Computed values

indium monoarsenide (InAs), (110)-oriented slab, ca. 13 Å thick; RPBE; theoretical minimum direct energy gap 0.558 eV
ordered NbAs0.5P0.5 in Pc, (010) facet, 4.8 Å thin film; PET-OMAD-S (machine-learned potential); surface energy σ 1.90 J/m²
MoTiN in I-4m2, (100) facet, 6.4 Å thin film; DFT (LDA); density of states within about 0.2 eV of the Fermi energy 0.897 states/eV per atom
Sn4S4Te3Se in P3m1, sheet, 1 layer; PBE+D3(BJ); mean nearest-neighbour distance 2.705 Å; distance between the outermost atomic planes 3.335 Å; a-axis length 7.647 Å
Heusler Co2MnSi in Fm-3m, (110) surface, 3.9 Å film; DFT-PBEsol; total magnetic moment per atom 1.12 Bohr magnetons per atom
ordered In0.5Al0.5Sb in P3m1, neutral native In interstitial (In(i)), 36-atom host supercell, chemical potentials taken from the elemental phases; DFT-PBEsol (remark: doubtful); formation energy 1.19 eV
MoNaO2 in R-3m, (11-20) facet, 7.1 Å thin film; DFT-r2SCAN; density of states within about 0.2 eV of the Fermi energy 0.214 states/eV per atom
PbCuLi in P6_3/mmc, (11-20) facet, 9.3 Å thin film; PET-OMAD-S (machine-learned potential); surface energy σ 0.66 J/m²